First-principles data

Cs3SF (space group Pm-3m, #221) / WC / effective mass of electrons: 0.27 m_e
2H-silver aluminate / AM05 / effective mass of electrons: 0.48 m_e